1. amorphous HfO₂ with no terminating surface groups, bis(cyclopentadienyl)ruthenium adsorbed, 1.19 nm² supercell, gas pressure 10 Pa: transition-state theory on ωB97M-V//r2SCAN+rVV10 (remark: not checked against measurements; one patch of a glass that a learned potential made) log10 of the equilibrium fractional coverage by the intact molecule, ignoring reactions (250 °C) -1.7
2. bare TiN(100), tricarbonyl(trimethylenemethane)ruthenium adsorbed on a full inhibitor layer of phenylphosphonic acid (bound by PhPO3H2 → PC6H6O3* + ½ H2; 4.5 per nm²), 1.78 nm² cell, gas at 10 Pa: transition-state theory on rev-vdW-DF2//r2SCAN+rVV10 (remark: not checked against measurements; its electronic state is in doubt; with estimated vibrations) log10 of the equilibrium fractional coverage by the intact molecule, ignoring reactions (250 °C) -11.2